DFT results

compound	system	method	remark	solute-to-nearest-O distance for the Ru solute [angstrom]	solute-to-nearest-Rh distance for the Ru solute [angstrom]	solute-to-nearest-Al distance for the Ru solute [angstrom]	net atomic charge of the Ru solute (Bader) [e]	Hirshfeld-partitioned magnetic moment of solute Ru [μB]	Voronoi volume VV of solute Ru [Å³]
substitutional Ru on Al sites at the RhAl(110)/O-terminated α-quartz SiO2(0001) coincidence interface	site of lowest segregation energy, one solute atom per 1.25 nm², near-coincidence match of 10:6 surface cells, in-plane rotation 0°, misfit accommodated by straining SiO2 0.9% and -1.1%	r2SCAN	an idealized interface, with no sites tried inside the SiO2; the partner has distorted	2.04	2.56	2.80	0.33	0.87	13.3